crystal	space group	system	theory	remark	result
NbAu2	P6/mmm, No. 191	Ge_Nb, site fraction 1/9	MACE-MPA-0 (machine-learned potential)	-	substitution energy 1.0 eV
CsHSe	-	film with its surfaces parallel to the (100) planes, around 10 Å in thickness, indices relative to the ordered structure's axes, outermost Cs exchanged for Rb	HSE	-	calculated smallest direct gap 3.490 eV
Ba2PtPd3Ga4	C222, No. 21	Cd_Pd (5-fold site), site fraction 1/9	HSE	-	near-Fermi-level density of states (DOS, window half-width ≈ 0.4 eV) 0.431 states/eV per atom
V5P3	P6_3/mcm, No. 193	C_P, site fraction 1/12	GGA-PBEsol	-	near-Fermi-level density of states (DOS, window half-width ≈ 0.4 eV) 0.846 states/eV per atom
Zr3N2	R3m, No. 160	-	GGA-PBEsol	-	near-Fermi-level density of states (DOS, window half-width ≈ 0.4 eV) 0.655 states/eV per atom
(110) MoFe4 surface	I4/m, No. 87	18.0 Å thin film	r²SCAN	doubtful	near-Fermi-level density of states (DOS, window half-width ≈ 0.2 eV) 0.592 states/eV per atom; spin polarization ratio near the Fermi energy -6.02 %; maximum site-projected spin moment 2.904 μB
Cd2Hg5Te7	I-4m2	Tl substituting for Hg (site 1 of 3), 1 in 10	GGA-PBEsol	-	calculated HOMO-LUMO gap 0.000 eV
Ga6NP5	C222, No. 21	neutral V_Ga (next to 1 N), 24-atom supercell	HSE	-	calculated widest gap in the density of states around EF 0.938 eV; calculated HOMO-LUMO gap 0.000 eV
(110) Sn3Te surface	P4/mmm, No. 123	6.1 Å thin film	r2SCAN+SOC	doubtful: it includes the strain energy of another functional's geometry	specific surface energy 0.3 J/m^2
Fe2Ir9Rh	P4/mmm, No. 123	-	r²SCAN	doubtful: the cell may not be fully relaxed	a-axis length 3.782 Å; c-axis length 11.35 Å
γ-MnP4	-	Sn_P (site 8 of 8), site fraction 1/32	PET-OMat-S (machine-learned potential)	-	substitution energy 2.0 eV
Zr8Al2C3N3	P-3m1, No. 164	neutral C_N (site 1 of 2), 48-site supercell, all Δμ = 0 relative to the elemental phases	HSE	doubtful: it includes the strain energy of another functional's geometry	ΔEf 1.3 eV
Ag5BiTe6	C2/m	neutral Te interstitial, 36-atom cell	r²SCAN	-	maximum atomic displacement in the host lattice 3.026 Å
ordered Sn0.375Ge0.625	Fmm2, No. 42	Sb_Ge (site 2 of 3), site fraction 1/20	HSE	-	near-Fermi-level density of states (DOS, window half-width ≈ 0.4 eV) 0.128 states/eV per atom
Sr3Ag2	R-3	neutral Sr vacancy (14-fold site), 30-atom cell, Ag-rich	HSE	doubtful: it includes the strain energy of another functional's geometry	ΔEf 0.5 eV
(10-10) Sr6RhSb2 surface	P-62m, No. 189	22.5 Å thin film	PET-OMAD-S (machine-learned potential)	-	specific surface energy 0.4 J/m^2
Ba2ZnPAs	P2_1/m, No. 11	-	PET-OMAD-S (machine-learned potential)	-	ΔHf -0.9 eV atom⁻¹
(0001) Pt3Al2 surface	P6_3/mmc, No. 194	6.5 Å thin film	GGA-PBEsol	-	specific surface energy 1.2 J/m^2
VPtSe3Te	-	sheet	N12-SX	-	maximum site-projected spin moment 1.136 μB
ZnGeO3	Pnma, No. 62	-	SevenNet-0 (machine-learned potential)	-	volume 10 Å3/atom
In5AsSb4	I-4	-	GGA-PBEsol	-	single-crystal elastic constant C44 27.80 GPa; Hill-averaged Poisson ratio 0.297; HV (empirical estimate) 3.194 GPa; longitudinal sound speed in the polycrystalline material 3.593 km s⁻¹; vt (polycrystal) 1.931 km s⁻¹; θD^el 199.6 K
(100) ReCr2O6 surface	P4_2/mnm, No. 136	9.0 Å thin film	GGA-PBEsol	-	specific surface energy 1.5 J/m^2
CoC4N2H4Cl2	-	sheet	r²SCAN	-	a-axis length 3.535 Å; b 7.013 Å; thickness t measured between outermost atomic centres 4.120 Å
(001) BiMnO3 surface	Pnma, No. 62	10.8 Å thin film	GGA-PBEsol	-	specific surface energy 0.8 J/m^2